Relaxed structures from a DFT study of CH3CHI adsorbed on Ir(111) precovered with 1.9 (Cp) per nm²

They can include metastable forms and reference structures, such as a clean host or a free molecule. Learned potentials proposed many of the starting structures, and made any amorphous part.

A slab (C17H19IIr150), relaxed in rev-vdW-DF2 with the first 100 atoms held:
187
Lattice="13.643 0 0 -6.8215 11.8152 0 0 0 27.5" pbc="T T F"
Ir 1.364 0.788 6
Ir 4.093 0.788 6
Ir 6.821 0.788 6
Ir 9.55 0.788 6
Ir 12.279 0.788 6
Ir 0 3.151 6
Ir 2.729 3.151 6
Ir 5.457 3.151 6
Ir 8.186 3.151 6
Ir 10.914 3.151 6
Ir -1.364 5.514 6
Ir 1.364 5.514 6
Ir 4.093 5.514 6
Ir 6.822 5.514 6
Ir 9.55 5.514 6
Ir -2.729 7.877 6
Ir 0 7.877 6
Ir 2.729 7.877 6
Ir 5.457 7.877 6
Ir 8.186 7.877 6
Ir -4.093 10.24 6
Ir -1.364 10.24 6
Ir 1.364 10.24 6
Ir 4.093 10.24 6
Ir 6.822 10.24 6
Ir 0 0 8.228
Ir 2.729 0 8.228
Ir 5.457 0 8.228
Ir 8.186 0 8.228
Ir 10.914 0 8.228
Ir -1.364 2.363 8.228
Ir 1.364 2.363 8.228
Ir 4.093 2.363 8.228
Ir 6.822 2.363 8.228
Ir 9.55 2.363 8.228
Ir -2.729 4.726 8.228
Ir 0 4.726 8.228
Ir 2.729 4.726 8.228
Ir 5.457 4.726 8.228
Ir 8.186 4.726 8.228
Ir -4.093 7.089 8.228
Ir -1.364 7.089 8.228
Ir 1.364 7.089 8.228
Ir 4.093 7.089 8.228
Ir 6.821 7.089 8.228
Ir -5.457 9.452 8.228
Ir -2.729 9.452 8.228
Ir 0 9.452 8.228
Ir 2.729 9.452 8.228
Ir 5.457 9.452 8.228
Ir 0 1.575 10.456
Ir 2.729 1.575 10.456
Ir 5.457 1.575 10.456
Ir 8.186 1.575 10.456
Ir 10.914 1.575 10.456
Ir -1.364 3.938 10.456
Ir 1.364 3.938 10.456
Ir 4.093 3.938 10.456
Ir 6.822 3.938 10.456
Ir 9.55 3.938 10.456
Ir -2.729 6.301 10.456
Ir 0 6.301 10.456
Ir 2.729 6.301 10.456
Ir 5.457 6.301 10.456
Ir 8.186 6.301 10.456
Ir -4.093 8.665 10.456
Ir -1.364 8.665 10.456
Ir 1.364 8.665 10.456
Ir 4.093 8.665 10.456
Ir 6.821 8.665 10.456
Ir -5.457 11.027 10.456
Ir -2.729 11.027 10.456
Ir 0 11.027 10.456
Ir 2.729 11.027 10.456
Ir 5.457 11.027 10.456
Ir 1.364 0.788 12.684
Ir 4.093 0.788 12.684
Ir 6.821 0.788 12.684
Ir 9.55 0.788 12.684
Ir 12.279 0.788 12.684
Ir 0 3.151 12.684
Ir 2.729 3.151 12.684
Ir 5.457 3.151 12.684
Ir 8.186 3.151 12.684
Ir 10.914 3.151 12.684
Ir -1.364 5.514 12.684
Ir 1.364 5.514 12.684
Ir 4.093 5.514 12.684
Ir 6.822 5.514 12.684
Ir 9.55 5.514 12.684
Ir -2.729 7.877 12.684
Ir 0 7.877 12.684
Ir 2.729 7.877 12.684
Ir 5.457 7.877 12.684
Ir 8.186 7.877 12.684
Ir -4.093 10.24 12.684
Ir -1.364 10.24 12.684
Ir 1.364 10.24 12.684
Ir 4.093 10.24 12.684
Ir 6.822 10.24 12.684
Ir 2.725 0.011 14.914
Ir 8.193 0.021 14.908
Ir 10.926 0.02 14.942
Ir 13.634 0.005 14.928
Ir 1.361 2.363 14.914
Ir 4.071 2.354 14.903
Ir 6.83 2.354 14.904
Ir 9.552 2.359 14.91
Ir 12.272 2.35 14.933
Ir -2.729 4.728 14.919
Ir 0.006 4.727 14.926
Ir 2.706 4.711 14.898
Ir 5.455 4.72 14.893
Ir 8.2 4.721 14.894
Ir -4.068 7.074 14.909
Ir -1.368 7.089 14.908
Ir 1.354 7.08 14.892
Ir 4.093 7.09 14.88
Ir 6.828 7.098 14.893
Ir -2.718 9.44 14.908
Ir -0.015 9.447 14.907
Ir 8.171 9.446 14.912
Ir 2.725 9.466 14.89
Ir 5.467 9.455 14.911
Ir -1.364 11.813 14.879
Ir -1.365 3.937 17.03
Ir 4.12 3.961 17.04
Ir 6.782 3.963 17.045
Ir -4.113 8.671 17.043
Ir 1.398 8.684 17.049
Ir 0.002 1.577 17.137
Ir 5.45 1.555 17.056
Ir 9.528 3.962 17.123
Ir 0.033 6.326 17.119
Ir 2.747 6.324 17.058
Ir 5.448 6.289 17.061
Ir 8.171 6.293 17.053
Ir 4.061 8.644 17.054
Ir -5.435 10.985 17.057
Ir -2.712 11.039 17.065
Ir -0.016 11.04 17.067
Ir 2.72 10.992 17.052
Ir 6.826 8.624 17.235
Ir 5.466 11.005 17.162
Ir 2.756 1.543 17.278
Ir 8.127 1.58 17.253
Ir 10.898 1.575 17.305
Ir 1.381 3.967 17.261
Ir -2.737 6.307 17.276
Ir -1.357 8.71 17.277
C 0.518 1.898 19.187
C 8.262 2.576 19.247
C 9.475 3.445 19.18
C -0.408 6.628 19.176
C 6.586 8.447 19.249
C 8.652 1.196 19.315
C 10.136 1.152 19.327
C 1.884 1.295 19.276
C 2.873 2.338 19.308
C 10.631 2.499 19.285
C 0.747 3.374 19.258
C 2.16 3.645 19.295
C -1.772 6.027 19.258
C -2.759 7.068 19.317
C -0.634 8.103 19.266
C -2.044 8.376 19.322
H 5.678 7.888 19.518
H 7.303 2.958 19.603
H 2.039 0.294 19.683
H 3.868 2.232 19.743
H 11.579 2.797 19.735
H 0.005 4.041 19.696
H 2.605 4.544 19.723
H -1.94 5.032 19.671
H 0.133 8.773 19.658
H 10.65 0.326 19.813
H 8.051 0.403 19.761
H 9.479 4.34 19.815
H 0.384 6.209 19.809
H -3.726 6.944 19.795
H -2.48 9.27 19.769
I 5.804 10.538 19.829
H -0.247 1.48 19.854
H 7.982 7.083 20.035
H -5.043 8.762 20.003
C 7.714 8.142 20.2
H 7.415 8.252 21.256

A slab (C17H19IIr150), relaxed in rev-vdW-DF2 with the first 100 atoms held:
187
Lattice="13.643 0 0 -6.8215 11.8152 0 0 0 27.5" pbc="T T F"
Ir 1.364 0.788 6
Ir 4.093 0.788 6
Ir 6.821 0.788 6
Ir 9.55 0.788 6
Ir 12.279 0.788 6
Ir 0 3.151 6
Ir 2.729 3.151 6
Ir 5.457 3.151 6
Ir 8.186 3.151 6
Ir 10.914 3.151 6
Ir -1.364 5.514 6
Ir 1.364 5.514 6
Ir 4.093 5.514 6
Ir 6.822 5.514 6
Ir 9.55 5.514 6
Ir -2.729 7.877 6
Ir 0 7.877 6
Ir 2.729 7.877 6
Ir 5.457 7.877 6
Ir 8.186 7.877 6
Ir -4.093 10.24 6
Ir -1.364 10.24 6
Ir 1.364 10.24 6
Ir 4.093 10.24 6
Ir 6.822 10.24 6
Ir 0 0 8.228
Ir 2.729 0 8.228
Ir 5.457 0 8.228
Ir 8.186 0 8.228
Ir 10.914 0 8.228
Ir -1.364 2.363 8.228
Ir 1.364 2.363 8.228
Ir 4.093 2.363 8.228
Ir 6.822 2.363 8.228
Ir 9.55 2.363 8.228
Ir -2.729 4.726 8.228
Ir 0 4.726 8.228
Ir 2.729 4.726 8.228
Ir 5.457 4.726 8.228
Ir 8.186 4.726 8.228
Ir -4.093 7.089 8.228
Ir -1.364 7.089 8.228
Ir 1.364 7.089 8.228
Ir 4.093 7.089 8.228
Ir 6.821 7.089 8.228
Ir -5.457 9.452 8.228
Ir -2.729 9.452 8.228
Ir 0 9.452 8.228
Ir 2.729 9.452 8.228
Ir 5.457 9.452 8.228
Ir 0 1.575 10.456
Ir 2.729 1.575 10.456
Ir 5.457 1.575 10.456
Ir 8.186 1.575 10.456
Ir 10.914 1.575 10.456
Ir -1.364 3.938 10.456
Ir 1.364 3.938 10.456
Ir 4.093 3.938 10.456
Ir 6.822 3.938 10.456
Ir 9.55 3.938 10.456
Ir -2.729 6.301 10.456
Ir 0 6.301 10.456
Ir 2.729 6.301 10.456
Ir 5.457 6.301 10.456
Ir 8.186 6.301 10.456
Ir -4.093 8.665 10.456
Ir -1.364 8.665 10.456
Ir 1.364 8.665 10.456
Ir 4.093 8.665 10.456
Ir 6.821 8.665 10.456
Ir -5.457 11.027 10.456
Ir -2.729 11.027 10.456
Ir 0 11.027 10.456
Ir 2.729 11.027 10.456
Ir 5.457 11.027 10.456
Ir 1.364 0.788 12.684
Ir 4.093 0.788 12.684
Ir 6.821 0.788 12.684
Ir 9.55 0.788 12.684
Ir 12.279 0.788 12.684
Ir 0 3.151 12.684
Ir 2.729 3.151 12.684
Ir 5.457 3.151 12.684
Ir 8.186 3.151 12.684
Ir 10.914 3.151 12.684
Ir -1.364 5.514 12.684
Ir 1.364 5.514 12.684
Ir 4.093 5.514 12.684
Ir 6.822 5.514 12.684
Ir 9.55 5.514 12.684
Ir -2.729 7.877 12.684
Ir 0 7.877 12.684
Ir 2.729 7.877 12.684
Ir 5.457 7.877 12.684
Ir 8.186 7.877 12.684
Ir -4.093 10.24 12.684
Ir -1.364 10.24 12.684
Ir 1.364 10.24 12.684
Ir 4.093 10.24 12.684
Ir 6.822 10.24 12.684
Ir 2.726 0.008 14.903
Ir 5.463 -0.001 14.874
Ir 8.197 0.022 14.908
Ir 10.929 0.022 14.941
Ir 13.632 0.006 14.931
Ir 1.365 2.361 14.918
Ir 4.075 2.357 14.899
Ir 6.834 2.355 14.904
Ir 9.556 2.362 14.909
Ir 12.275 2.353 14.936
Ir -2.717 4.724 14.914
Ir 2.707 4.713 14.9
Ir 5.454 4.72 14.895
Ir 8.2 4.719 14.891
Ir -4.081 7.082 14.892
Ir -1.361 7.087 14.912
Ir 1.34 7.069 14.91
Ir 4.088 7.089 14.886
Ir 6.823 7.098 14.891
Ir -2.713 9.445 14.904
Ir -0.008 9.442 14.899
Ir 8.17 9.449 14.903
Ir 2.726 9.463 14.895
Ir 5.466 9.455 14.91
Ir 0.016 4.729 14.952
Ir -1.357 3.934 17.042
Ir 4.122 3.961 17.044
Ir 6.785 3.964 17.043
Ir 8.173 6.295 17.048
Ir -4.108 8.678 17.032
Ir 1.399 8.684 17.047
Ir -5.435 10.987 17.05
Ir 0.011 1.571 17.15
Ir 5.464 1.556 17.051
Ir 9.536 3.974 17.12
Ir -2.769 6.336 17.138
Ir 2.745 6.316 17.063
Ir 5.442 6.292 17.064
Ir 4.067 8.639 17.06
Ir -2.707 11.037 17.055
Ir -0.009 11.047 17.061
Ir 2.721 10.992 17.053
Ir 2.771 1.523 17.249
Ir 6.839 8.626 17.224
Ir 5.465 10.998 17.167
Ir 8.142 1.585 17.259
Ir 10.91 1.58 17.301
Ir 1.391 3.953 17.291
Ir -0.003 6.312 17.28
Ir -1.364 8.723 17.262
C 0.593 1.838 19.197
C 8.288 2.584 19.25
C 9.49 3.469 19.177
C -2.345 6.758 19.183
C 6.738 8.451 19.247
C 1.943 1.202 19.255
C 8.698 1.21 19.32
C 10.184 1.187 19.329
C 2.965 2.216 19.289
C 10.658 2.542 19.279
C 0.872 3.305 19.29
C 2.29 3.539 19.302
C -1.019 6.099 19.265
C 0.035 7.075 19.321
C -2.043 8.222 19.261
C -0.618 8.414 19.306
H 2.083 0.187 19.631
H 7.327 2.954 19.612
H 5.923 7.791 19.574
H 3.964 2.075 19.702
H 11.607 2.861 19.712
H 2.76 4.421 19.739
H -0.961 5.099 19.678
H -2.754 8.941 19.669
H -0.13 9.296 19.722
H 8.11 0.411 19.773
H 10.712 0.376 19.827
H 0.188 3.958 19.819
H 9.489 4.368 19.805
H -3.139 6.369 19.833
H 1.004 6.919 19.798
I 5.732 10.455 19.831
H -0.172 1.429 19.869
H 8.407 7.331 19.922
H -4.934 9.085 19.906
C 7.955 8.317 20.131
H 7.699 8.357 21.203
